[r2SCAN on HSE06 geometries] c-In₂O₃, Mg-Al pair (Mg_In–Al_In), charge 0, spin 1/2, on the In site with 6 O at a mean 2.18 Å and the In site with 6 O at a mean 2.19 Å, about C1 symmetry, nucleus: In with 6 O at 2.12 to 2.26 Å, 2.26 Å from the atom with the most spin (remark: a lower, rearranged state exists): quadrupole coupling eQVzz/h of ¹¹⁵In = -156 MHz, net spin on the atom (in its Voronoi cell) = -0.007 electrons